First-principles data

crystal & symmetry & theory & volume [Å³/atom] \\
\hline
hexagonal Cl1 Ne1 O4 Rb1 & P6_3mc & r2SCAN meta-GGA & 18 \\